Calculated properties

At the PBEsol on r2SCAN+rVV10 geometries level, a protonic defect bonded to O at the (010) 180° domain wall of ferroelectric orthorhombic Hf0.5Zr0.5O2 (space group Pca2₁) (with the tetragonal pattern reversed and the polar layers in register, which is locally Pbca, cations ordered in planes that alternate along c, charge +1, defect at (0.25, 0.75, 0.25) of the non-polar parent's cell, 3-fold O site, one defect per 53 Å² of wall) (remark: not checked against measurements; uncorrected for its images' field, which can attract the wall) shows a binding energy of the defect to the domain wall, positive for attraction of 0.017 eV and a magnitude of ΔE between the domains on either side of the wall of 0.000 eV.
According to ωB97X-D3(BJ), gaseous InMe2(tBu) (name: (tert-butyl)dimethylindium) has a shortest center-to-ligand In-C distance of 2.154 Å, a longest In(center)–C(ligand) distance of 2.174 Å, a min ∠C-In-C of 118 degrees and a maximum C-In-C angle of 122 degrees.
According to r2SCAN, Lu-substituted Al0.83Sc0.17N in the layered hexagonal phase, kept flat, with Lu at 16.7% cation-site occupancy (zero external stress, random alloy modelled by one Al32Sc8Lu8N48 SQS) (remark: the same calculation in HSE06 missed its lab check) has a computed band-gap energy (counting any defect levels) of 2.00 eV.
At the r2SCAN+rVV10 level, the etch step *Ga + *OH + HI(g) → *Ga-I + H2O(g) (HI turning OH into H2O) on GaAs(110), with one OH on each top Ga and one H on each top As (1.35 nm² cell) (remark: the surface is metastable, as it has a lower form) shows a ΔZPE of reaction (separated reactants → separated products) of 0.10 eV.
At the HSE06 level, the boron interstitial (B_i) in FeSi-type RuSi (remark: an unsure finite-size correction; a lower state may be missing; spin-orbit coupling matters here, and is left out; a less sure level; this method missed its lab check) shows a transition level ε(3+/2+) measured from the VBM of 0.31 eV and a transition level ε(3+/2+) measured down from the CBM of 0.45 eV.
At the transition-state theory on ωB97M-V//r2SCAN+rVV10 level, the reaction Mo(cht)(CO)3 → Mo(cht)(CO)2* + CO (Mo(cht)(CO)3 = tricarbonyl(cycloheptatriene)molybdenum) at a full inhibitor layer of trimethoxy(propyl)silane (bound by Si(nPr)(OMe)3 + H* → SiC5H13O2* + CH4O; 2.8 per nm²), less one molecule per cell, on amorphous SiO2 with 4.1 OH per nm² (1.45 nm² cell, gas at 10 Pa) (remark: not checked against measurements; from a constrained structure, not a true saddle; one patch of a glass that a learned potential made; the slab has a lower form; with estimated vibrations) shows a log10 of the net rate per site in s⁻¹ at 150 °C, for this reaction in the absence of competing ones of -4.8, a log10 of the net rate per site in s⁻¹ at 250 °C, for this reaction in the absence of competing ones of -4.1 and a log10 of the net rate per site in s⁻¹ at 350 °C, for this reaction in the absence of competing ones of -3.6.
According to r2SCAN, an O atom (bonded to 2 In and 2 Zn; to 1 In and 2 Zn without the defect; 3.28 Å from the defect) at an O vacancy (charge +2; the missing O was bonded to 4 In; nearest metals In at 2.3 Å, In at 2.4 Å, In at 2.5 Å, In at 2.6 Å and In at 3.6 Å) in a-InGaZnO (In:Ga:Zn = 3:1:1) (remark: such values missed their lab check; a learned potential made the glass; the sign means little, as η is near 1) has an oxygen-17 quadrupolar coupling C_Q of 2.94 MHz and a ηQ of 0.94.
According to B2GP-PLYP-D3(BJ)//ωB97X-D3(BJ), the gas-phase dissociation Hf(NMe2)2(NEtMe) → Hf(NMe2)(NEtMe) + NMe2 (remark: not checked against measurements) has a bond dissociation energy D_0 of 3.86 eV.
According to HSE06-D3(BJ)//r2SCAN+rVV10, the reaction O-H* + Ru(EtCp)2 → O-Ru(EtCp)* + EtCpH (first ligand exchange) on hydroxylated monoclinic HfO2(-111) surface with terminal and bridging OH densities of 2.3 and 2.3 nm⁻², respectively (slab model with a 1.31 nm² lateral cell) (remark: r2SCAN+rVV10 missed its lab check on barriers; the reference surface relaxed to a lower form) has a transition-state energy relative to the adsorbed state of 2.17 eV, a relative energy of the transition state (zero = separated reactants) of 0.86 eV, a reverse barrier from the adsorbed products of 0.31 eV and an overall activation energy, largest rise from any state to a later one, with desorption included of 3.18 eV.
At the HSE06 level, Cu4Bi7S12 in No. 12 (crystal structure from r²SCAN, cell edges b, c, a in order of increasing length) shows an average Fermi velocity of 5.90 ×10⁵ m/s.
According to r2SCAN, germanium at the Σ5 (310)[001] symmetric tilt grain boundary in fcc copper (preferred segregation site, areal solute density 1/0.81 nm⁻²) has a minimum Ge-Cu distance from the solute of 2.30 Å, a net Bader charge of the Ge solute of -0.05 e and a Voronoi cell volume of the Ge solute of 12.4 Å3.
According to HSE06-D3(BJ)//r2SCAN+rVV10, the reaction O-[C4H12NSi]* + Hf(NMe2)4 → O-Hf(NMe2)3* + [C4H12NSi]NMe2 (Hf(NMe2)4 = tetrakis(dimethylamido)hafnium) at a full inhibitor layer of bis(dimethylamino)dimethylsilane (bound by SiMe2(NMe2)2 + H* → SiC4H12N* + C2H7N; 2.0 per nm²) on OH- and NH-terminated β-Si3N4(0001) (6.0 OH/nm², 6.0 NH/nm²) (1.50 nm² of surface per supercell) (remark: not checked against measurements; from a constrained structure, not a true saddle; the slab has a lower form) has a ΔETS (vs. separated reactants) of 3.03 eV and a ΔE‡ (from the adsorbed state) of 3.69 eV.
According to optB88-vdW//rev-vdW-DF2, the reaction AlH(CH3)2F* → AlH(CH3)2* + F* on Al/Rh-terminated RhAl(110) (remark: this method puts whole depositions too far uphill; a pose with a barely broken bond is lower; a bond is so stretched that an adsorbate may be little more than its pieces) has a reaction energy relative to isolated adsorbed species, without coadsorbate interactions of 0.49 eV.
At the LDA level, anatase TiO2 with 1 Sn for Ti in 8 formula units ((001) film at +2% biaxial strain, space group P-42m, the ideal anatase cell's axes a ≤ b, single domain at 0 K and fixed strain) (remark: the same calculation in r2SCAN+rVV10 missed its lab check; functionals disagree on whether it's polar) shows a smallest eigenvalue of the static dielectric tensor of 23.4, an intermediate principal static relative permittivity of 111 and a static dielectric constant κ along the highest-permittivity principal axis of 111.
At the HSE06 + Boltzmann transport with a constant mean free path level, TaBaSe3 in No. 194 (r2SCAN-relaxed structure) (remark: the same calculation in r2SCAN missed its lab check; without dispersion, so weakly bound layers or chains may lie too far apart; so anisotropic that a polycrystal's value can lie far from the mean) shows an apparent carrier density 1/(e·abs(⟨RH⟩)) at 295 K of 0.151 ×10²² cm⁻³ and a μH/λ at 295 K (mean free path λ in nm) of 7.29 cm²/Vs.
At the r2SCAN level, InAs in No. 216 (tensile axis ∥ [110], all other σij = 0) shows a lowest phonon frequency at 20% tensile strain (small-supercell wavevectors, translational modes excluded, negative if imaginary) of 1.21 THz.
At the r2SCAN-D4/SMD//B3LYP-D4 level, the aqueous oxidation of the Ge-H bond of GeH3-H by HO2⁻ (3 further explicit waters, etchant at 1 mol/L, one-step oxidation) (remark: this method missed its lab check; ωB97M-V's barriers for Ge and SiGe are far above those from measured etch rates) shows an activation free energy at 25 °C (largest rise from the reactants or any earlier minimum) of 85.6 kJ mol⁻¹ and a decadic logarithm of the Eyring–Polanyi rate per bond in s⁻¹ at 25 °C with etchant at 1 mol dm⁻³ of -2.2.
According to HISS, oxygen at the phosphorus position (O_P) in GaP (N↑ − N↓ equivalent to 0 μB at q = +1 and 1 μB at q = 0) (remark: this level is far from its measurements; such barriers missed their lab check, and real ones can be far lower) has a classical activation energy for hole capture at charge 0, from the CC diagram of 0.75 eV and a non-radiative hole-capture barrier by Marcus theory, starting from charge state 0 of 0.83 eV.
According to PBEsol, interstitial O in a stack of amorphous Ta2O5 between TiN(001) electrodes (1.9 Å from the electrode's outer plane at interface 2, 8.6×10¹³ per cm²) (remark: one site in one model; not checked against measurements) has a ΔEf at the gate-electrode Fermi level, O2 molecules as reference of -2.68 eV.
At the r2SCAN+rVV10 level, a 4-layer stack of MoSi2N4 in AbBcBbA BcCaCcB CaAbAaC AbBcBbA stacking (stacking notation starts at the bottom, capitals mark anions) (remark: not checked against measurements) shows a share of the CBM partial charge density in layer 1 from the bottom of 0.00 %, a share of the CBM partial charge density in layer 2 from the bottom of 0.00 %, a share of the CBM partial charge density in layer 3 from the bottom of 0.00 % and a share of the CBM partial charge density in layer 4 from the bottom of 100 %.
At the ωB97M-V/SMD//B3LYP-D4 level, the second intermediate in the aqueous cleavage of the Si-Si bond of SiF3-SiH3 (a cluster model of silicon) by OH⁻ (3 further explicit waters, etchant at 1 mol/L, associative path; at this point: adduct) shows a Wiberg bond index of the Si–Si bond to the leaving group of 0.88, a central Si atomic charge (IAO) of 1.65 e, a q_IAO(leaving Si) of 0.25 e and a Wiberg index of the Si–O bond just formed of 0.69.
At the r2SCAN level, w-AlN:In with In at 8.33% of cation sites, filling adjacent (0001) cation layers successively (unstrained Al44In4N48 supercell) shows a clamped static relative permittivity perpendicular to the c axis of 8.12 and a clamped static relative permittivity along the c axis of 9.43.
According to r2SCAN + SOC, Ni2BaP4 in No. 71 (r2SCAN-optimized geometry with lattice parameters a < b < c) has a specific Sharvin conductance, (001) plane of 0.261 ×10¹⁵ S/m², a specific Sharvin conductance, (100) plane of 0.271 ×10¹⁵ S/m², a specific Sharvin conductance, (010) plane of 0.375 ×10¹⁵ S/m², a specific Sharvin conductance, (110) plane of 0.330 ×10¹⁵ S/m², a specific Sharvin conductance, (101) plane of 0.297 ×10¹⁵ S/m² and a specific Sharvin conductance, (011) plane of 0.368 ×10¹⁵ S/m².
At the rev-vdW-DF2//r2SCAN+rVV10 level, the reaction SiH2* → SiH* + H* (decomposition of an adsorbed fragment; the group's H moves to a surface Si atom that is bonded to its site) bridging neighbouring atoms of two dimers in one row (Si and Si) on otherwise clean Si(001)-2×1 with one P atom occupying the closest equivalent top site that is not bonded to the site (slab model with a 2.36 nm² lateral cell) (remark: r2SCAN+rVV10 missed its lab check on barriers) shows an Ea of 0.88 eV.